First-principles data

amorphous In-Zn-O with In:Zn = 5:1, O atom (bonded to 3 In; 3.11 Å from the defect) at interstitial H (charge +1; as a hydroxyl; nearest metals In at 2.6 Å, In at 2.7 Å, In at 2.7 Å, In at 2.8 Å and In at 2.8 Å) by r²SCAN (remark: such values missed their lab check; a learned potential made the glass) => ¹⁷O NMR quadrupolar coupling parameter C_Q 5.09 MHz, EFG asymmetry parameter η 0.27
monocation [Hg(C3H3O4)(H2O)4]⁺ in water solution, distorted trigonal bipyramidal, singlet, ligand bound by 1 carboxyl O, protonated at carboxyl O; ligand, in any protonation state: malonate by B3LYP-D4/C-PCM with no outer waters => largest harmonic vibrational wave number ν̃ 3822 1/cm
fivefold site of ScF3(100), ligand transfer F* + HCOOH → HCOO* + HF, which hands HCOO to a top Sc atom (originally bonded to 5 F), 1.62 nm² surface cell by transition-state theory on r2SCAN+rVV10 (remark: this method missed its lab check on barriers; a lower path may exist) => log10 k (k in s⁻¹) at 150 °C, starting from the adsorbed state -7.1, log10 k (k in s⁻¹) at 250 °C, starting from the adsorbed state -3.4, log10 k (k in s⁻¹) at 350 °C, starting from the adsorbed state -0.8
amorphous In-Zn-O with In:Zn = 2:1, In atom (bonded to 5 O at 2.05 to 2.25 Å), pristine, quenched model 6 by HSE06 on r2SCAN geometries (remark: such values missed their lab check, which had only other elements; a learned potential made the glass) => indium-115 quadrupolar coupling C_Q -210 MHz
otherwise H-covered Si(001)-2×1, with its top layer of Ge, reaction SnH2* → Sn* + H2(g) (elimination from an adsorbed fragment; the group's H leaves with one of its own H atoms) bridging the two atoms of one dimer (Ge and Ge), 2.36 nm² cell by r2SCAN+rVV10 => outward dipole of the supercell after the reaction and removal of any gaseous by-product, minus that of the pre-reaction surface 0.05 e Å
otherwise H-terminated diamond (110) surface, reaction C2H4(g) → C2H4* (addition to dangling bonds; one C atom bonds to each site) at two top atoms that face each other across a trough (bare C and bare C), 1.07 nm² surface cell by RPBE//r2SCAN+rVV10 (remark: r2SCAN+rVV10 missed its lab check on barriers) => E_a (relative to the adsorbed state) 0.78 eV, ΔE_TS with reactants at infinite separation as reference 0.98 eV, activation energy for the back reaction 3.44 eV, maximum uphill energy along the reaction pathway, from any state to any later one 0.98 eV
bulk Si (Fd-3m) containing S_Si defects at a site fraction of 0.781% (3.9×10²⁰ cm⁻³), neutral dopants in a periodic supercell, undoped r2SCAN lattice parameters, without SOC by HSE06 on r2SCAN geometries (remark: not checked against measurements; its carriers are neither clearly free nor bound) => doped-to-undoped conduction band velocity ratio at the filling level for one electron per dopant, corrected for supercell band folding 0.95, spectral weight retained by the unfolded CB at the energy that one electron per dopant would fill it to 69 %, sulfur admixture in the conduction band at the level reached if each dopant gave one electron 3.3 %, projected weight of the undoped conduction band on the atom to be replaced, at the level one electron per dopant would reach 0.8 %
GaN(0001), with three F for every four top Ga atoms, after replacing 1.0 N per nm² by 3 F each, 1.05 nm² surface cell by HSE06//r2SCAN+rVV10 (remark: a rebuilt layer, which a real surface needn't reach; the polar slab has an unscreened field) => vacuum potential energy step change from the unmodified surface, relative to the deep-slab potential -0.46 eV
InAs [F-43m], fully relaxed (001)[100] shear deformation by r²SCAN => relative change in shear-plane spacing at 1.4% shear strain 0.0 %, relative change in shear-plane spacing at 3.5% shear strain 0.1 %, relative change in shear-plane spacing at 7% shear strain 0.5 %, relative change in shear-plane spacing at 10.5% shear strain 1.1 %, relative change in shear-plane spacing at 14% shear strain 1.9 %, relative change in shear-plane spacing at 17.5% shear strain 2.9 %
conversion of adsorbed O3 to adsorbed O2 plus adsorbed oxygen on Rh(211) covered beforehand by 1.7 hfac per nm², 1.78 nm² cell, hfac: hexafluoroacetylacetonate by harmonic transition-state theory on RPBE//rev-vdW-DF2 (remark: it may split as it lands; the layer has a lower arrangement that the search missed; the search may have missed a lower arrangement of the layer) => decadic logarithm of the forward rate coefficient in s⁻¹ at 200 °C 12.7, decadic logarithm of the forward rate coefficient in s⁻¹ at 300 °C 12.7, decadic logarithm of the forward rate coefficient in s⁻¹ at 400 °C 12.7
MoCl5 adsorbed on bare In0.5Ga0.5As(110), coverage 0.69 per nm², intact by r2SCAN+rVV10 (remark: partly dissociated, with a bond stretched by over 18%; the alloy is an ordered stand-in) => slab deformation energy 1.88 eV, deformation energy of the adsorbate 2.39 eV, interaction energy between the distorted adsorbate and distorted surface -6.57 eV, E_c^nl contribution to E_ads -0.55 eV, change in zero-point energy upon adsorption 0.00 eV, highest harmonic wavenumber of the adsorbate 386 1/cm
clean AlAs(110), reaction NH3(g) → NH2* + H* (dissociative adsorption; NH2 goes to the Al atom and H to the As atom) at two bonded surface atoms (bare Al and bare As), 1.36 nm² cell by HSE06-D3(BJ)//r2SCAN+rVV10 (remark: r2SCAN+rVV10 missed its lab check on barriers) => forward barrier from the adsorbed state 2.00 eV, saddle-point energy relative to the reactant asymptote 0.21 eV, backward energy barrier 0.56 eV
F diffusion along the Σ3 (110) twist grain boundary in bcc Mo by PBEsol (remark: the same calculation in r2SCAN missed its lab check) => E_m(F_i) along [1-12] 0.62 eV, E_m(F_i) along [1-1-1] 0.69 eV
reaction PtCl2(CO)2* → PtCl2(CO)* + CO* on Si-terminated PtSi(011) (axes b < a < c) precovered with 2.5 H per nm², surface cell area 1.58 nm² by optB88-vdW//rev-vdW-DF2 (remark: the same calculation in rev-vdW-DF2 missed its lab check on clean surfaces' barriers; a lower path, on which other bonds change too, may exist; the clean surface's value is doubtful) => coverage-induced shift of the transition-state energy from its clean-surface value, both relative to the gas phase 0.15 eV
amorphous In-Ga-Zn oxide (In:Ga:Zn = 3:1:1), In atom (bonded to 6 O; to 5 O without the defect; 3.64 Å from the defect) at interstitial H (charge -1; as H on metal; nearest metals In at 1.8 Å, In at 2.2 Å, In at 2.8 Å, Ga at 3.6 Å and In at 3.6 Å) by HSE06 on r2SCAN geometries (remark: such values missed their lab check, which had only other elements; a learned potential made the glass; the structure isn't a minimum in HSE06; usually not the lowest form at this charge; includes a lasting rearrangement of the glass) => indium-115 quadrupolar coupling C_Q -264 MHz
amorphous Ga-Zn-O with Ga:Zn = 1:5, O atom (bonded to 1 Ga and 2 Zn; 2.78 Å from the defect) at an O vacancy holding two H (charge 0; as two H on metals; the missing O was bonded to 4 Zn; nearest metals Zn at 2.0 Å, Zn at 2.1 Å, Zn at 2.4 Å, Zn at 2.8 Å and Zn at 2.9 Å) by LAK on r2SCAN geometries (remark: such values missed their lab check; a learned potential made the glass; includes a lasting rearrangement of the glass; the sign means little, as η is near 1) => ¹⁷O NMR quadrupolar coupling parameter C_Q -4.72 MHz
wurtzite ZnS with Cd on 41.7% of the cation sites, stress-free, one quasi-random Zn28Cd20S48 cell by r²SCAN (remark: not checked against measurements) => electromechanical coupling coefficient k_t² 0.9 %
rocksalt-structured AlN with 8.33% of its cation sites taken by Mg and 4.17% by V, zero stress, one Al42Mg4V2N48 special quasirandom structure (SQS) by r²SCAN (remark: not checked against measurements) => unit-cell edge length a 4.068 Å
AlN(10-10), with one NH2 on each top Al and one H on each top N, reaction N-H* + Ti(OiPr)4 → N-Ti(OiPr)3* + iPrOH (first ligand exchange), 0.93 nm² cell by r2SCAN+rVV10 (remark: crowded by its periodic images) => TS bond length of the new H-O bond 1.15 Å, TS bond length of the new Ti-N bond 2.15 Å, TS bond length of the scissile N-H bond 1.37 Å, TS bond length of the scissile Ti-O bond 2.50 Å, transition-state ν_imag (lower bound) 624 1/cm
InAl3As4 [P-43m], Ir-for-Al substitution (IrAl), chemically ordered alloy by r²SCAN => distance between Ir and its nearest neighbor As in the +2 charge state 2.39 Å, Ir dopant offset from the lattice site at q = +2 0.01 Å, distance between Ir and its nearest neighbor As in the +1 charge state 2.41 Å, Ir dopant offset from the lattice site at q = +1 0.02 Å
ScAl [Pm-3m], neutral Sc vacancy (VSc), rich limits from the elemental reference phases or the onset of spontaneous vacancy formation, neglecting secondary compound phases by RPBE on r2SCAN geometries (remark: not checked against measurements) => E_f (Sc-rich) 1.04 eV, E_f (Al-rich) 0.17 eV
tetragonal HfO2:Sc,Mo (P42/nmc, 6.25% Sc and 3.12% Mo relative to all cations), zero stress, one Hf29Sc2MoO64 special quasirandom structure (SQS) by r2SCAN+rVV10 => effective coordination number (ECN) of Sc 6.4, mean Sc bond length 2.156 Å, effective coordination number (ECN) of Hf 6.6, mean Hf bond length 2.136 Å, effective coordination number (ECN) of Mo 4.0, mean Mo bond length 1.802 Å
amorphous In-Ga-O with In:Ga = 3:1, O atom (bonded to 2 In and 1 Ga; 3.35 Å from the defect) at an O vacancy (charge +2; the missing O was bonded to 2 In and 1 Ga; nearest metals In at 2.3 Å, Ga at 2.3 Å, In at 2.4 Å, Ga at 3.2 Å and In at 3.4 Å) by HSE06 on r2SCAN geometries (remark: such values missed their lab check; a learned potential made the glass; includes a lasting rearrangement of the glass) => ¹⁷O NMR quadrupolar coupling parameter C_Q 5.50 MHz
amorphous Al2O3 on amorphous InGaZn4O7, O atom (bonded to 3 Al at 1.80 to 1.83 Å; 4.6 Å from the defect's centre; 0.2 Å into the amorphous Al2O3 from the interface) at an O vacancy (charge 0; 2.2 Å into the amorphous InGaZn4O7 from the interface) in a stack by HSE06 (remark: one small model of the interface) => net charge on O from ground-state IAO population analysis -0.91 e
alpha-As2Se3, interstitial Ta atom (Ta_{i}) by DD-RSH-CAM (remark: a lower state may be missing; spin-orbit coupling matters here, and is left out; less sure for a partly filled d or f shell; a charge may not be stable; this method missed its lab check) => (-/2-) level's depth below the conduction band minimum 0.02 eV
SiH3CH3 adsorbed on Si-terminated Mo3Si(110) precovered with 8.9 Si per nm², 1.35 nm² cell by rev-vdW-DF2 => C–H bond length in the adsorbate 1.10 Å, C–Si bond length in the adsorbate 1.88 Å, r_max(Si–H), adsorbate-internal bonds 1.50 Å
reaction MoH2Cp2(g) + 5 SiH2I2(g) → MoSi2(s) + 2 cyclo[CH(SiI3)CHCHCHCH](g) + SiI4(g) + 6 H2(g) by CCSD(T) with measured sublimation enthalpies and rev-vdW-DF2's formation energy of the solid => ΔH_298K for the reaction -2.62 eV
CO2* → CO* + O* step on RuAl(100) with Al termination and 11.2 CO per nm² preadsorbed, surface cell area 1.07 nm² by harmonic transition-state theory on r2SCAN+rVV10//rev-vdW-DF2 (remark: the same calculation in rev-vdW-DF2 missed its lab check on clean surfaces' barriers; an adsorbed state may be short-lived; the layer rearranges into a higher form than its reference, and a lower one may exist) => decadic logarithm of the forward rate coefficient in s⁻¹ at 200 °C 4.0, decadic logarithm of the forward rate coefficient in s⁻¹ at 300 °C 5.2, decadic logarithm of the forward rate coefficient in s⁻¹ at 400 °C 6.0
amorphous In-Ga-O with In:Ga = 1:1, 15 non-hydroxyl O atoms (those within 4 Å of the defect) at interstitial H (charge +1; as a hydroxyl; nearest metals Ga at 2.4 Å, Ga at 2.4 Å, In at 2.8 Å, In at 2.9 Å and Ga at 3.0 Å) by r²SCAN (remark: not checked against measurements; a learned potential made the glass; includes a lasting rearrangement of the glass; without the cell's charged background, about 0.2 eV higher per unit of positive charge) => mean initial-state O 1s core-level shift (CLS) in binding energy vs. the same atoms without the defect 0.19 eV
surface reaction BH2OC(CF3)(CHC(CF3)(O))(ads) → hfac(ads) + BH2(ads) on Ru(0001), hfac: hexafluoroacetylacetonate by rev-vdW-DF2 (remark: this method missed its lab check; a lower, chelated state may have been missed) => activation barrier relative to the adsorbed reactant 0.72 eV
glassy AlOF, ligand transfer F* + SiCl3(CH3) → Cl* + SiFCl2(CH3), which hands Cl to a top Al atom (originally bonded to 4 F and 2 O), 1.39 nm² surface cell by ωB97M-V//r2SCAN+rVV10 (remark: r2SCAN+rVV10 missed its lab check on barriers; one site of one small amorphous model; the barrier may be largely the molecule's release from another site; the starting site has a lower form) => activation energy E_a, referenced to the adsorbed state 1.04 eV, saddle-point energy relative to the separated reactants 0.36 eV, backward barrier from the adsorbed product state 1.42 eV, overall barrier height with desorption, max(E_j − E_i) for state j after state i 1.04 eV
individual Cl atom on the (100) surface of W by transition-state theory on RPBE with r2SCAN+rVV10's prefactor (remark: the same calculation in r2SCAN+rVV10 missed its lab check on barriers; the search for paths was incomplete) => per-path rate constant for hopping in the direction with the second-lowest barrier at 25 °C 2.3e+08 s⁻¹, per-path rate constant for hopping in the direction with the second-lowest barrier at 100 °C 1.8e+09 s⁻¹, per-path rate constant for hopping in the direction with the second-lowest barrier at 250 °C 1.9e+10 s⁻¹, per-path rate constant for hopping in the direction with the second-lowest barrier at 400 °C 7.2e+10 s⁻¹